DFT results

bare TiN(100) surface, reaction [C6H6N]* + RuCp2 → C5H5* + [C6H6N]Ru(C5H5) (RuCp2 = bis(cyclopentadienyl)ruthenium) at a full inhibitor layer of aniline (bound by aniline → C6H6N* + ½ H2; 4.5 per nm²), less one molecule per cell,, 1.78 nm² supercell
functional: r2SCAN+rVV10
remark: not checked against measurements; from a constrained structure, not a true saddle
ΔETS (vs. separated reactants): 3.87 eV
Ea from the adsorbed state: 5.22 eV

O vacancy with one H inside, in amorphous InWO (cation ratio In:W = 14:1), charge 0, H coordinated by 2 In (1.71 Å, 1.97 Å), nearest-neighbour O of H at 2.33 Å
functional: r²SCAN
remark: a learned potential made the glass
Bader charge on H: -0.40 e

cyclo[CCCHCHCH](ads) → CHCHCHCC(ads) on the Si-terminated (111) surface of CoSi2
functional: harmonic transition-state theory on rev-vdW-DF2
remark: this method missed its lab check on barriers
log10 k_fwd (s⁻¹) at 200 °C: -3.0
log10 k_fwd (s⁻¹) at 300 °C: -0.1
log10 k_fwd (s⁻¹) at 400 °C: 1.9
log10(k_rev/s⁻¹) at 300 °C: 5.0

product complex of the gas-phase ligand exchange Al(CH3)2Cl + AlCl3 → Al(CH3)Cl2 + Al(CH3)Cl2, spin singlet
functional: ωB97M-V//ωB97X-D3(BJ)
remark: not checked against measurements
relative enthalpy at 298 K (vs. separated reactants): -146.2 kJ/mol

amorphous 10:1:1 indium-gallium-zinc oxide, O atom (neighbours In at 2.05 Å (which has 3 O), In at 2.07 Å (5 O), In at 2.08 Å (5 O); 2.78 Å from the defect) at an O vacancy (charge +1; the missing O was bonded to 3 In; nearest metals In at 1.7 Å, In at 2.2 Å, In at 2.3 Å, In at 3.2 Å and In at 3.6 Å)
functional: HSE06 on r2SCAN geometries
remark: not checked against measurements; a learned potential made the glass; this form is never the stable one in HSE06
oxygen-17 isotropic hyperfine coupling (HFC): -38.8 MHz
smallest-magnitude ¹⁷O A-tensor principal component: -27.3 MHz
¹⁷O hyperfine principal value (intermediate in magnitude): -27.8 MHz
largest-magnitude principal component of the oxygen-17 hyperfine interaction: -61.4 MHz

amorphous Si:H at 10 at.% H concentration (cell composition H12Si108), reaction Si-H + HF → Si-F + H2 of one molecule with one Si-H bond, at one 1.5 Å bond picked as typical, with the attacked Si bonded to H at 1.50, Si at 2.35, Si at 2.36 and Si at 2.36 Å, and the leaving H to 1 Si, in the product
functional: r2SCAN+rVV10
remark: a learned potential made the glass
Si–F distance (attacked atom to the molecule's F): 1.63 Å

the gas-phase dissociative electron attachment e⁻ + Ru(allyl)I(CO)3 → Ru(allyl)I(CO)2⁻ + CO
functional: ωB97M-V//ωB97X-D3(BJ)
remark: not checked against measurements
0 K thermochemical threshold energy: -0.72 eV

bare Cu(111), MoOCl4 adsorbed, 0.88 nm² cell
functional: transition-state theory on rev-vdW-DF2//r2SCAN+rVV10
remark: this method missed its lab check on desorption
Arrhenius Ea for molecular desorption at 250 °C: 2.08 eV
log10 of the first-order rate constant for molecular desorption in s⁻¹ at 150 °C: -7.8
log10 of the first-order rate constant for molecular desorption in s⁻¹ at 250 °C: -3.0
log10 of the first-order rate constant for molecular desorption in s⁻¹ at 350 °C: 0.2
log10 of the first-order rate constant for molecular desorption in s⁻¹ at 450 °C: 2.5

SiO2 on (110)-oriented Si (structure model 2), Si dangling bond (backed by three Si, a centre of the Pb family) near the interface, located in Si, interface 2 at a distance of 2.2 Å
functional: HISS
remark: one site in one model; the same calculation in HSE06 failed its lab check
U_eff (q = 0): 0.85 eV

gaseous BH(NMe3), name: hydrido(trimethylamine)boron
functional: ωB97X-D3(BJ)
remark: a ground state's spin is unsure
B(center)–H(ligand) distance: 1.236 Å
B-N internuclear distance: 1.658 Å
angle between the B–H and B–N bonds: 99 °

hydroxylated m-ZrO2(-111) at a bridging OH coverage of 4.5 nm⁻², surface O atom (bonded to H and Zr, and to Si of the adsorbate; donating an H bond to I; 0.7 Å above the adsorbate-free surface's top heavy atom) beside reacted SiH2I2 (split into SiH2 (on O and Zr), I (on Zr) and I (with no bond to the surface)), coverage 0.75 × 10¹⁴ cm⁻²
functional: r2SCAN on r2SCAN+rVV10 geometries
remark: other products may be lower
Bader charge on O in the ground state: -1.48 e
O Bader charge (core-hole state, incl. hole charge): -0.91 e

(21-32) twin in hcp Ti
functional: r²SCAN
remark: r2SCAN puts another bulk phase lower; may depend on the cell's size
maximum interstitial hole radius (hole center to nearest nucleus): 2.07 Å

pair of neutral Na and Re atoms in vacuum, pair energy minus the sum of the isolated-atom energies, lowest state found
functional: scalar-relativistic LDA
remark: not checked against measurements; lacks spin-orbit coupling, which matters here
pair potential V(r) at r = 1.5 Å: 11.33 eV
pair potential V(r) at r = 1.6 Å: 7.744 eV
pair potential V(r) at r = 1.8 Å: 3.706 eV
pair potential V(r) at r = 2 Å: 1.399 eV
pair potential V(r) at r = 2.2 Å: 0.194 eV
pair potential V(r) at r = 2.4 Å: -0.395 eV

Ir (Fm-3m), glide on (111) with slip vector 1/6[11-2], in-plane biaxial strain of +2% (positive = tensile)
functional: LDA on r2SCAN geometries
remark: not checked against measurements
unstable SFE with out-of-plane relaxation only: 741 mJ/m²
γ-surface energy at the full slip vector, atoms relaxed only perpendicular to the slip plane: 345 mJ/m²

amorphous InGaZnO4 film surface with an areal OH density of 6.9/nm², reaction Ru(EtCp)2 → Ru(EtCp)* + EtCp* (Ru(EtCp)2 = bis(ethylcyclopentadienyl)ruthenium), 1.16 nm² supercell
functional: r2SCAN+rVV10
remark: one patch of a glass that a learned potential made; the slab has a lower form
newly formed Ru-O bond length in the product: 2.17 Å
newly formed C-Zn bond length in the product: 2.15 Å

sublimation 1/2 Zn2(S2CNEt2)2(Et)2(s) → ZnC7H15NS2(g), molecular solid, P21/c, 2 f.u. per primitive cell
functional: rev-vdW-DF2
remark: this method missed its lab check on differences between like compounds
ΔZPE of sublimation: -2.0 kJ/mol

wurtzite CoO(0001) with 5.7 bridging OH per nm² (a model of cobalt's native oxide), inhibitor layer of aniline (bound by aniline + OH* → C6H6N* + H2O), 1.40 nm² cell
functional: rev-vdW-DF2//r2SCAN+rVV10
remark: r2SCAN+rVV10 missed its lab check on layers' densities and losses; this method nearly closes the oxide's gap
stepwise reaction energy per added molecule for a coverage increase from 0 to 0.7 molecules/nm²: -0.12 eV
stepwise reaction energy per added molecule for a coverage increase from 0.7 to 1.4 molecules/nm²: -0.11 eV
stepwise reaction energy per added molecule for a coverage increase from 1.4 to 2.1 molecules/nm²: -0.11 eV
stepwise reaction energy per added molecule for a coverage increase from 2.1 to 2.8 molecules/nm²: -0.15 eV
stepwise reaction energy per added molecule for a coverage increase from 2.8 to 3.6 molecules/nm²: 0.06 eV
stepwise reaction energy per added molecule for a coverage increase from 3.6 to 4.3 molecules/nm²: 0.39 eV

diamond cubic Si (Fd-3m), As_Si-Cl_i associate, minimum-energy configuration at every charge state
functional: HSE06
remark: the pair may not be bound
defect relaxation volume in charge state +2 at EF = E_VBM: 23.1 Å^3
relaxation volume in charge state +2 with the Fermi level at the conduction band minimum: 17.4 Å^3
minimum dE_f/dε over defect orientations for biaxial tensile strain in the (001) plane, q = +2, EF at the VBM: -178 meV/%
biaxial strain coefficient of the defect formation energy ((001) plane, tensile positive), highest value over all orientations, charge state +2, Fermi energy at the valence-band edge: -176 meV/%
strain derivative of the defect formation energy for uniaxial stress along [110] (tensile strain positive), charge state +2, EF at the VBM, minimum over defect orientations: -160 meV/%
max ∂E_form/∂ε for [110] uniaxial stress, tension positive, maximum taken over orientations, charge state q = +2, εF = VBM: -4 meV/%

rutile-based superlattice of TiO2 and HfO2 layered parallel to the (100) plane, 3/1 cation-layer sequence, zero stress, sp. gr. P2
functional: r2SCAN+rVV10
remark: not checked against measurements
CN_eff(Hf): 6
largest deviation of Hf from its ideal lattice site: 0.00 Å
largest deviation of O from its ideal lattice site: 0.09 Å

one extra H2O molecule (intact or dissociated into two OH groups) in amorphous In-Ga-Zn-O (In:Ga:Zn = 5:1:6), at a site beside a void where it rests at charge 0 as two hydroxyls, with O bonded to In at 2.16 Å, In at 2.23 Å, Zn at 2.42 Å, and O bonded to In at 2.17 Å, Zn at 2.19 Å, In at 2.25 Å
functional: HISS
remark: a learned potential made the glass; not checked against measurements, and a related check on crystals missed; one site in one model; includes a lasting rearrangement of the glass
E_2OH − E_molecule: -0.90 eV

the reaction N2H4* + F* → NH2NH* + HF* on Mo(321)
functional: harmonic transition-state theory on RPBE//rev-vdW-DF2
log10 of the site-normalized forward rate constant in s⁻¹ at unit coverages, 200 °C: 0.7
log10 of the site-normalized forward rate constant in s⁻¹ at unit coverages, 300 °C: 2.9
log10 of the site-normalized forward rate constant in s⁻¹ at unit coverages, 400 °C: 4.5
common logarithm of the rate constant of the back reaction in s⁻¹ per site, at 300 °C and unit coverages: 11.1

gas-phase dissociation AlMe(NCO) → AlMe + NCO
functional: r2SCAN-D4//ωB97X-D3(BJ)
remark: not checked against measurements
energy required to break the bond at T = 0 K: 4.00 eV

bare cobalt(0001), reaction [C6H5N]H* + Hf(NMe2)4 → [C6H5N]Hf(NMe2)3* + HNMe2 (Hf(NMe2)4 = tetrakis(dimethylamido)hafnium) at a full inhibitor layer of aniline (bound by aniline → C6H6N* + ½ H2; 2.0 per nm²), supercell area 1.47 nm², p_gas = 10 Pa
functional: transition-state theory on rev-vdW-DF2//r2SCAN+rVV10
remark: not checked against measurements; an unconfirmed saddle; with estimated vibrations
lg(k/s⁻¹) for the reaction starting from the adsorbed state, 250 °C: 1.5

amorphous In-Ga-Zn oxide (In:Ga:Zn = 5:1:3), In atom (bonded to 6 O; 3.18 Å from the defect) at an O vacancy (charge 0; the missing O was bonded to 2 In and 1 Zn; nearest metals In at 1.4 Å, In at 2.1 Å, Zn at 2.2 Å, In at 3.2 Å and Zn at 3.3 Å)
functional: r²SCAN
remark: not checked against measurements; a learned potential made the glass; with the core hole its sign may differ
initial-state chemical shift of the In 1s binding energy from its mean in the defect-free film: -0.06 eV
initial-state chemical shift of the In 1s XPS binding energy from the same atom's defect-free value: 0.02 eV

Ru (P63/mmc), (0001) surface, unreconstructed
functional: LDA on rescaled PBEsol geometries
remark: not checked against measurements
WF: 5.37 eV
experimental value: Ru (hcp, P63/mmc): work function = 5.4 eV (single crystal, (0001) face)

the reaction SiH2N(C(CH3)(NCH(CH3)2))(CH(CH3)2)* → iPr-amd* + SiH2* on Ni/Si-terminated NiSi(111), iPr-amd: N,N'-diisopropylacetamidinate
functional: RPBE//rev-vdW-DF2
remark: not checked against measurements
ΔE_rxn (species adsorbed separately): -0.26 eV

clean anatase TiO2(101) surface, ordered monolayer of the amine C18H39N (R-NH2 → RNH2*, R = octadecyl), surface density 2.58 molecules per nm², 1 in each cell
functional: r2SCAN+rVV10 on rev-vdW-DF2 geometries
remark: not checked against measurements
reaction energy per molecule relative to the uncoated surface and gas-phase molecules (negative = favorable): -2.82 eV

an isolated pair of neutral Ir atoms, lowest electronic state found, relative to the separate atoms
functional: scalar-relativistic PBE0
remark: not checked against measurements; lacks spin-orbit coupling, which matters here
pair potential V(r) at r = 1.1 Å: 185.5 eV
pair potential V(r) at r = 1.2 Å: 111.6 eV
pair potential V(r) at r = 1.3 Å: 66.22 eV
pair potential V(r) at r = 1.4 Å: 38.38 eV
pair potential V(r) at r = 1.5 Å: 21.34 eV
pair potential V(r) at r = 1.6 Å: 10.98 eV

the gas-phase reaction Al(C2H5)2Br → AlH(C2H5)Br + C2H4
functional: PBE0-D3(BJ)
imaginary frequency of the transition state (magnitude): 639 cm-1
length of the breaking C-H bond in the transition state: 1.749 Å
length of the breaking Al-C bond in the transition state: 2.124 Å
aluminum-hydrogen distance in the activated complex (bond being formed): 1.66 Å

LaNi (Cmcm), r2SCAN structure, axes a < c < b
functional: r²SCAN
(ρ₀λ)_a, constant mean free path: 11.2 ×10⁻¹⁶ Ω m²
product of bulk resistivity and electron mean free path for current along b, with constant mean free path: 19.9 ×10⁻¹⁶ Ω m²
(ρ₀λ)_c, constant mean free path: 8.65 ×10⁻¹⁶ Ω m²
ρ0λ from the directionally averaged conductivity in the constant-mean-free-path approximation: 11.8 ×10⁻¹⁶ Ω m²

gas-phase reaction TaCl4(NHiPr) → TaCl4(NH2) + propene
functional: PBE0-D3(BJ)
remark: not checked against measurements
enthalpy of reaction at 298 K: 86.1 kJ/mol
entropy of reaction, ΔS_rxn (T = 298 K, P = 1 bar): 169 J/(mol K)

β-Si3N4(0001) with 6.0 NH2 and 6.0 NH per nm², N atom (in C4H14N3Zr; bonded to 2 H and Zr; accepting an H bond from N) of the adsorbed product of the step N-Zr(NMe2)3* + NH3 → N-Zr(NH2)(NMe2)2* + HNMe2 (earlier: Zr(NMe2)4 binds at N-H and loses NMe2 as HNMe2), coverage 0.67 per nm²
functional: r2SCAN+rVV10
remark: the product may have lower forms
bond length d(N-H): 1.01 Å
bond length d(N-Zr): 2.14 Å
r(H···A) as hydrogen-bond acceptor from N–H: 2.07 Å
vertical distance above the highest heavy atom of the adsorbate-free surface: 2.1 Å